First-principles data

With SOGGA11, we obtain for WRh6Sn (P4/mmm) a N(E) within ~0.4 eV of E_F of 0.696 states/eV per atom. Calculations on Mn6Co5Ni(001) surface (Immm) (film 6.0 angstroms in thickness) with HISS yield a net magnetic moment μ of 2.80 Bohr magnetons per atom.